First-principles data

4H-SiC in P63mc, C on Si's site next to C on Si's site, 4H polytype, charge +1, spin 1/2, on the quasi-cubic site of Si and the quasi-cubic site of Si, about C1 symmetry, nucleus: C with 3 C at 1.52 to 1.53 Å, part of the defect, 2.73 Å from the atom with the most spin | r2SCAN on HSE06 geometries (remark: in a test radical the isotropic part was over 25% off the all-electron value) | isotropic HFCC for ¹³C: 4.00 MHz | dipolar ¹³C hyperfine coupling constant T (A∥ = a$_{iso}$ + 2T): -3.07 MHz